{"compound": "FeOCl", "space_group": "Pmmn, no. 59", "system": "free-standing 2D crystal, 3 layers thick", "method": "LDA+U", "remark": "not the ground state", "magnetic moment per atom [Bohr magnetons per atom]": 1.67}
{"compound": "Cs2NiO2", "space_group": "I4/mmm, no. 139", "method": "PBE+U", "magnetic moment per atom [Bohr magnetons per atom]": 0.40}
{"compound": "SbVTe3Se", "system": "free-standing 2D crystal", "method": "PBE", "magnetic moment per atom [Bohr magnetons per atom]": 0.17}
{"compound": "RuCoGeSi", "space_group": "P21, no. 4", "method": "PBEsol", "magnetic moment per atom [Bohr magnetons per atom]": 0.22}
{"compound": "MnRe3Ni8In4", "space_group": "Pm-3m", "method": "PBE", "magnetic moment per atom [Bohr magnetons per atom]": 0.44}
{"compound": "Co", "system": "thin (111)-oriented layer, approximately 14 Å thick", "method": "LDA (VWN)", "magnetic moment per atom [Bohr magnetons per atom]": 1.64}
{"compound": "Mn2SbAs", "space_group": "P-6m2, no. 187", "method": "PBE", "magnetic moment per atom [Bohr magnetons per atom]": 1.48}
{"compound": "VCo2Al", "space_group": "Fm-3m, no. 225", "method": "WC", "magnetic moment per atom [Bohr magnetons per atom]": 0.50, "measured": "saturation moment per atom = 0.46 μB (L2_1)"}
{"compound": "D022 VPd3", "system": "(100) face, 5.7 Å thick layer", "method": "PBEsol", "magnetic moment per atom [Bohr magnetons per atom]": 0.40}
{"compound": "D022 VAl3", "space_group": "I4/mmm, no. 139", "system": "(100) face, 7.5 Å thick layer", "method": "PBEsol", "magnetic moment per atom [Bohr magnetons per atom]": 0.13}
{"compound": "GeCr2SiTe6", "space_group": "R3, no. 146", "system": "free-standing 2D crystal, 1-layer slab", "method": "rVV10", "magnetic moment per atom [Bohr magnetons per atom]": 0.60}
{"compound": "Ti3Cr2N5", "space_group": "C2/m", "system": "(100) surface, 17.0 Å film", "method": "PBEsol", "magnetic moment per atom [Bohr magnetons per atom]": 0.32}